r2SCAN+DMFT at 600 K with a fixed double counting predicts that Ti2CoS4 (C2/m) has a magnetic ions' share of the states at the poorer edge of the gap by DMFT, taken as 0 if there is no gap or a wide band sets it of 0.00 %.